First-principles data

At the PBEsol+DMFT level, ZrFe4Au [F-43m, No. 216] ((001) biaxial strain, ε = -0.5%) shows a largest paramagnetic-state d-shell local moment at long times of 1.608 Bohr magnetons, a largest instantaneous d-electron local moment of 2.280 Bohr magnetons and a quasi-particle mass in units of the bare band mass of 3.816.

At the PBEsol+DMFT level, orthorhombic iron disulfide (8 GPa) shows a largest paramagnetic-state d-shell local moment at long times of 0.000 Bohr magnetons and a largest instantaneous d-electron local moment of 1.408 Bohr magnetons.

According to PBEsol+DMFT, MgRh2PdB [P4/mmm] has a largest paramagnetic-state d-shell local moment at long times of 0.167 Bohr magnetons, a largest instantaneous d-electron local moment of 1.166 Bohr magnetons and a quasi-particle mass in units of the bare band mass of 1.246.

At the PBEsol+DMFT level, CrFeCoGaC [Pmmm, No. 47] shows a largest paramagnetic-state d-shell local moment at long times of 1.214 Bohr magnetons, a largest instantaneous d-electron local moment of 2.212 Bohr magnetons and a quasi-particle mass in units of the bare band mass of 2.514.